Computed values

clean (-111)-oriented monoclinic HfO2 surface, surface Hf atom (bonded to 6 O, and to F of the adsorbate; 0.8 Å below the adsorbate-free surface's top heavy atom) beside intact adsorbed MoF6, θ = 0.76 nm⁻² / r2SCAN+rVV10 (remark: at best metastable, as a reacted form is lower) / length of the shortest hafnium–oxygen bond: 1.98 Å / longest Hf–O bond length: 2.55 Å / substrate–adsorbate bond distance d(Hf–F): 2.18 Å
the gas-phase reaction Al(N(CH3)2)Br2 → AlHBr2 + CH3NCH2 / optB88-vdW//PBE0-D3(BJ) (remark: not checked against measurements) / enthalpy of reaction at 298 K: 171.6 kJ/mol
α-In2Se3-structured Ga2S3 single layer, relaxed from a polar start, fourfold metal below and sixfold above / PBEsol with spin-orbit coupling (remark: not checked against measurements) / valence band edge position EV relative to E_vac above the slab (at 0.31 of the path from Γ to M): -6.782 eV / Γ-valley conduction band edge Ec relative to the vacuum level on the upper side: -5.032 eV
InGaZnO4 (space group P2/m), vacancy of Ga next to a vacancy of O, Ga and Zn ordered in rows, charge 0, spin 1/2, on the O site with 2 Ga and 2 Zn at a mean 1.99 Å, about C1 symmetry, nucleus: Ga with 5 O at 1.87 to 2.17 Å, 1.88 Å from the atom with the most spin / PBEsol on HSE06 geometries (remark: the sign means little, as η is near 1) / nuclear quadrupole coupling constant (NQCC) of gallium-69: 7.22 MHz
bare C54-TiSi2(001), Si atom (bonded to H, and to 2 Si and 2 Ti of the surface) of intact adsorbed Si2H6, coverage 0.64 per nm² / r2SCAN ΔSCF on r2SCAN+rVV10 geometries (remark: not checked against measurements; the thin slab distorts; the surface is metastable, as it has a lower form; partly dissociated, with a bond stretched by over 18%; at best metastable, as a reacted form is lower) / Si 2p3/2 core-level shift (CLS) referenced to Si with 3 H and one Si as neighbors in the free Si2H6 molecule, with the surface's pre-adsorption work function added: -3.01 eV / initial-state Si 2p3/2 CLS vs Si bonded to 3 H and Si in Si2H6(g), with the adsorbate-free surface work function Φ added: 0.32 eV / Si 2p3/2 binding-energy shift due to final-state screening (relative to Si with bonds to 3 H and Si in Si2H6 vapour, after adding the adsorbate-free surface's work function): -3.33 eV
amorphous In-Ga-Zn oxide (In:Ga:Zn = 1:1:4), Zn atom (bonded to 4 O at 1.97 to 2.04 Å), defect-free, quenched sample 3 / r²SCAN (remark: such values missed their lab check; a learned potential made the glass; the sign means little, as η is near 1) / ⁶⁷Zn quadrupole coupling C_Q (eQV_zz/h): 11.4 MHz / ηQ: 0.98
Si cluster model Si(SiH3)(OH)2-H undergoing Si-H oxidation by aqueous HO2⁻, microsolvated by 3 additional H2O, c(etchant) = 1 mol/L, oxidation in multiple steps / r2SCAN-D4/SMD//B3LYP-D4 (remark: this method missed its lab check) / activation free energy at 25 °C (largest rise from the reactants or any earlier minimum): 32.7 kJ/mol / log10(k_Eyring/s⁻¹) per bond at 25 °C with 1 mol/L etchant: 7.1
amorphous In-Ga-Zn oxide (In:Ga:Zn = 2:3:1), Ga atom (neighbours O at 1.86, 1.91, 1.93 and 2.16 Å; nearest metal Ga at 2.96 Å; 1.78 Å from the defect) with the most spin in its sphere at an O vacancy (charge +1; the missing O was bonded to 1 In, 2 Ga and 1 Zn; nearest metals Ga at 1.8 Å, Ga at 2.3 Å, In at 2.3 Å, Zn at 2.8 Å and Ga at 3.4 Å) / r²SCAN (remark: not checked against measurements; a learned potential made the glass; this method's Ga and In couplings were 30 to 70% too small in two measured radicals; the isotropic part lacks core polarization; this form is never the stable one in HSE06) / ⁶⁹Ga isotropic HFC constant: 1574 MHz / smallest-magnitude principal component of the ⁶⁹Ga HFC tensor: 1514 MHz / intermediate-magnitude ⁶⁹Ga A-tensor principal component: 1515 MHz / ⁶⁹Ga hyperfine principal value (largest in magnitude): 1693 MHz
AlN(10-10), initially unterminated, after 6.5 N/nm² were exchanged for 3 F each, A = 0.93 nm² per surface cell / HSE06//r2SCAN+rVV10 (remark: a rebuilt layer, which a real surface needn't reach) / change in the vacuum level from the unmodified surface, with potentials aligned deep in the slab: 2.17 eV
gaseous ZrH3Cl, name: chlorotrihydridozirconium / binary-encounter-Bethe (BEB) theory on Hartree-Fock orbitals with an ωB97M-V threshold (remark: not checked against measurements; Hartree-Fock's electronic state may differ from DFT's) / σ_ion (total, electron impact, 12 eV): 0.228 Å² / σ_ion (total, electron impact, 15 eV): 1.61 Å² / σ_ion (total, electron impact, 20 eV): 4.11 Å² / σ_ion (total, electron impact, 30 eV): 6.93 Å² / σ_ion (total, electron impact, 50 eV): 8.77 Å² / σ_ion (total, electron impact, 70 eV): 8.99 Å²
Mo (space group Im-3m), kink in the step along [001] on the (110) surface, unreconstructed, from the vicinal (10 5 -1) surface with kinks 7.8 Å apart and terraces 6.6 Å wide / r2SCAN+rVV10 on rescaled PBEsol geometries (remark: this method missed its lab check; not converged with the slab's thickness or the k-mesh; negative in at least one functional, perhaps from numerical error or the kinks' interaction) / formation energy per kink: -36 meV
amorphous Al2O3 with 7.2 OH/nm², WCl5 adsorbed on a full inhibitor layer of (dimethylamino)trimethylsilane (bound by SiMe3(NMe2) + H* → SiC3H9* + C2H7N; 2.7 per nm²), slab cell with a surface area of 1.11 nm² / r2SCAN+rVV10 (remark: not checked against measurements; one patch of a glass that a learned potential made; the slab has a lower form) / adsorption energy for molecular (undissociated) adsorption, negative if favourable: -0.68 eV
hydroxylated monoclinic ZrO2(-111), with 4.5 bridging OH per nm², Cl atom (bonded to Si, and to Zr of the surface) of intact adsorbed SiMe3Cl, coverage 0.75 per nm² / r2SCAN+rVV10 (remark: at best metastable, as a reacted form is lower) / bond length d(Cl-Si): 2.10 Å / distance from adsorbate Cl to the bonded surface Zr atom: 3.04 Å / height h above the top non-H atom of the adsorbate-free slab: 1.3 Å
3C-carborundum (space group F-43m, No. 216), Ir_Si defect, ground-state structure at each charge state q / DD-r2SCAN (remark: not checked against measurements) / lowest eigenvalue of the elastic dipole tensor in charge state 0 (positive for lattice expansion): 7.1 eV / P2 (q = 0), elastic dipole tensor eigenvalue with P1 ≤ P2 ≤ P3 (positive for expansion): 7.1 eV / largest eigenvalue of the defect force-dipole tensor at charge 0 (positive when the defect expands the lattice): 12.1 eV
[Ru(OH)2(H2O)4]+ in aqueous media, octahedral, spin multiplicity 2 / B3LYP-D4/C-PCM with no outer waters / r(O–H) for the most positive H: 0.973 Å / ZPE: 337.6 kJ/mol / Ru coordination number: 6
one Mo adatom on 0.25 ML C/Ru(0001) / PBEsol (remark: the same calculation in r2SCAN+rVV10 missed its lab check on metal adatoms; the added element's arrangement is assumed) / adatom binding energy relative to the free atom (negative = bound): -5.793 eV
polar orthorhombic (Pca21) HfO2 with La on 6.25% of the cation sites and Mo on 3.12% of the cation sites, stress-free, one Hf29La2MoO64 SQS, homogeneous ferroelectric reversal, oxygen shifting across the cation planes via the Pbcm phase / r2SCAN+rVV10 / average volume per cation in the transition-state structure: 33.11 Å³ / computed E_gap (at the transition state): 2.15 eV
self-trapped holes (a peroxide at charge +2) in amorphous In-Ga oxide (In:Ga = 1:2), on atoms within a few Å of an O site at the top of the valence band, originally bonded to Ga at 1.95 Å, In at 2.14 Å, In at 2.23 Å, Fermi level at the conduction band minimum, against the perfect film / HISS (remark: a learned potential made the glass; not checked against measurements, and a related check on crystals missed; one site in one model) / E^f (q = +2): 3.88 eV
SiO2(0001) (α-quartz, 9.7 geminal silanols/nm²), Si atom (in C3H9Si; bonded to 3 C, and to O of the surface) of the adsorbed product of the step O-H* + SiMe3(NMe2) → O-SiMe3* + HNMe2, θ = 0.70 nm⁻² / PBEsol ΔSCF on r2SCAN+rVV10 geometries (remark: not checked against measurements; the product may have lower forms) / binding-energy shift ΔEB of the Si 2p3/2 level from that of Si bound to N and 3 C in gaseous (CH3)3SiN(CH3)2: 0.64 eV
β-Si3N4 (space group P63/m), interstitial As / HSE06 (remark: a lower state may be missing; the host's gap may be too narrow; this method missed its lab check) / trap level Et − Ev (+2/+1): 1.68 eV / trap depth Ec − Et (+2/+1): 4.09 eV / trap level Et − Ev (+1/0): 2.84 eV / trap depth Ec − Et (+1/0): 2.92 eV / trap level Et − Ev (0/−1): 3.20 eV / trap depth Ec − Et (0/−1): 2.57 eV
gaseous AlEt3(NH3) / PBE0-D3(BJ) / permanent dipole moment: 4.06 D / E_HOMO: -6.30 eV / computed HOMO–LUMO gap: 5.48 eV / zero-point vibrational energy: 609.0 kJ/mol / standard entropy S° at 298 K: 488 J/(mol K) / harmonic IR peak position of the most intense band: 684 1/cm
C (space group Fd-3m), Ni on C's site, net spin 3 μB at charge -1 and 2 μB at charge -2 / HSE06 (remark: such barriers missed their lab check, and real ones can be far lower) / activation barrier for capture of an electron at charge -1, Marcus model: 0.22 eV
Ni3Si (trinickel silicide) (space group Pm-3m, No. 221), O_i defect / r2SCAN + defect scattering theory (remark: not checked against measurements) / Δρ0/c in the dilute limit: 47.6 μΩ cm per at.%
CaSi2 (calcium disilicide) (space group R-3m, No. 166), off-center N on the Si site, Si site, Wyckoff 6c, nearest neighbor Si, dNN = 2.38 Å / r2SCAN + defect scattering theory (remark: not checked against measurements) / isotropic average of the dilute-limit defect resistivity per at.%: 111 μΩ cm per at.% / a-axis residual resistivity per atomic percent in the dilute limit: 94.6 μΩ cm per at.% / specific residual resistivity along the c axis (dilute limit): 144 μΩ cm per at.%